Calculations on Sn2SiGe2 in R3m, no. 160 ((0001) plane strained biaxially by +2.4%) with GFN1-xTB (tight binding) yield a volume of 28.1 Å³ per atom.
Calculations on Sc6TaO12 in R-3 with SevenNet-l3i5 (machine-learned potential) yield a shear modulus (Hill average) of 53.95 GPa, a Young's modulus (Hill average) of 143.9 GPa, an elastic constant C11 of 205.0 GPa, an elastic constant C12 of 114.4 GPa, an elastic constant C13 of 103.1 GPa and an elastic constant C33 of 252.2 GPa.
Calculations on Sn2Ge3Se5 in Immm, no. 71 (+3% equibiaxial strain in (001), other strain components zero) with PET-MAD-S 1.6 (machine-learned potential) yield an energy relative to the unstrained cell of 16.68 meV/atom and a mean in-plane stress, positive in tension of 3.448 GPa.
With r2SCAN+D3(BJ)-ATM, we obtain for C12H30I4N2 in C2/m, no. 12 a lowest optical phonon at the zone centre (negative if imaginary) of 27.26 cm⁻¹, a mean electronic relative permittivity of 3.317 and a long-wavelength refractive index (mean over directions) of 1.821.
Calculations on Mn2Au3 in I4/mmm (+1% biaxial strain in the (001) plane) with rSCAN yield a calculated band gap of 0.00 eV.
With r2SCAN meta-GGA, we obtain for Ga2AsSb in Aem2, no. 39 a calculated smallest direct gap of 0.455 eV. Experiment gives GaAs0.5Sb0.5 (alloy, F-43m) a band gap of 0.81 eV.
With vdW-DF3-opt1, we obtain for Ti3Pd5 in P4/mmm, no. 123 a density of states within about 0.2 eV of the Fermi level of 0.673 states/eV per atom.
With HSE06 hybrid DFT, we obtain for Hf2Ti4PtSb in Pm a volume of 17.9 Å³ per atom.
With DFT (PBEsol), we obtain for Y3Si2C2 in I4/mmm, no. 139 (fixed U3Si2C2 cell) a mean distance to the nearest neighbour of 2.059 Å and a mean distance from the Y site to its first shell of neighbours of 2.770 Å.
With SevenNet-0 (machine-learned potential), we obtain for Pd6FeAl2 in Fmmm, no. 69 (remark: doubtful: it relaxed to a cell whose proportions differ from the given one's by over 8%; without LO-TO splitting) a highest zone-center phonon frequency of 278 cm⁻¹.
Calculations on AgYPo2 in Imma with PET-MAD-S 1.6 (machine-learned potential) yield a formation energy of -0.68 eV per atom.
With DFT-LDA, we obtain for Ge2SSe in P4/mmm, no. 123 a volume of 19.8 Å³ per atom.
With MACE-MPA-0 (machine-learned potential), we obtain for La4GePTe2 in Cmmm an energy relative to the P2/m order of 93.03 meV/atom.
Calculations on Al2CuInO5 in P3m1, no. 156 with HSE06 hybrid DFT (remark: doubtful: the k-mesh, or the interpolation on it, may be too coarse) yield a largest spin moment on one atom of 0.054 μB.
With HLE16, we obtain for Tl2Te in P-3m1, no. 164 ((0001) plane strained biaxially by +4.5%) a calculated smallest direct gap of 1.837 eV.
With OFR2, we obtain for InSbSSe2 in P3m1 a calculated smallest direct gap of 0.563 eV.
Calculations on ZrRhGa in P63/mmc, no. 194 with OFR2 yield a volume of 16.1 Å³ per atom.
Calculations on LaFeCuAl5 in Imm2 with DFT (PBEsol) yield a volume of 17.1 Å³ per atom.
Calculations on KNaCu2TeSe in P-3m1, no. 164 ([11-20]–[1-100] shear strain: +1.8%) with r2SCAN meta-GGA yield an energy relative to the unstrained cell of 0.787 meV/atom and a shear stress of 0.590 GPa.
With HSE06+D3(BJ), we obtain for C4H4GaI3N2 in P-1 (remark: doubtful) a mean electron effective mass of 5.10 electron masses.
Calculations on SnBiS in C2/m, no. 12 with rev-vdW-DF2 yield a volume of 30.1 Å³ per atom.
With vdW-DF2, we obtain for C2H10N2Te5 in P21212, no. 18 (remark: doubtful: it includes the strain energy of another functional's geometry) a formation energy of 0.15 eV per atom.
Calculations on V2IrNi2Si4 in P3m1 with SCAN yield a net magnetic moment of 0.20 μB per atom.
With r2SCAN meta-GGA, we obtain for RuAg2Cu3 in P3m1, no. 156 ((0001) plane strained biaxially by +1.2%) a density of states within about 0.2 eV of the Fermi level of 0.455 states/eV per atom and a spin polarisation near the Fermi level of -8.17 %.
With r2SCAN meta-GGA, we obtain for ferberite (FeWO4) in P2/c, no. 13 ((001) plane strained biaxially by +2.25%) a net magnetic moment of 0.67 μB per atom.
Calculations on Pb6Cd4Se4TeS5 in Pm, no. 6 with DFT (PBEsol) yield a formation energy of -0.49 eV per atom.
Calculations on In2Ga3P4As in Cm, no. 8 (uniaxially strained by -1% along [100]) with HSE06 hybrid DFT yield a longest distance from Ga to its first shell of neighbours of 2.444 Å and a mean transverse strain of 0.212 %.
Calculations on Ca2AsI in P3m1, no. 156 ([0001]–[1-100] shear strain: +2.25%) with PET-MAD-S 1.6 (machine-learned potential) yield an energy relative to the unstrained cell of -0.314 meV/atom and a shear stress of -0.109 GPa.
With DFT (PBEsol), we obtain for Sr3ZnO4 in Amm2, no. 38 (fixed Ba3ZnO4 cell) a calculated band gap of 1.58 eV.
Calculations on AuIn3Sb2Te2 in P-4m2 with DFT (PBEsol) yield a bulk modulus of 46 GPa.
Calculations on V2CoNiSi2 in P-4m2, no. 115 (+1% equibiaxial strain in (001), other strain components zero) with AM05 yield a calculated band gap of 0.00 eV.
With Stillinger-Weber (force field), we obtain for a 2D sheet of WMoS3Se a lowest optical phonon at the zone centre (negative if imaginary) of 130.3 cm⁻¹.